First-principles data

With r2SCAN meta-GGA, we obtain for glassy Si0.69Al0.31O1.532N0.209 (remark: a learned potential made the glass) a per-atom formation energy of -2.675 eV/atom.
Calculations on amorphous Zn52Ga38Si10 oxide with r2SCAN meta-GGA (remark: a learned potential made the glass) yield a zero-frequency dielectric constant of 10.7.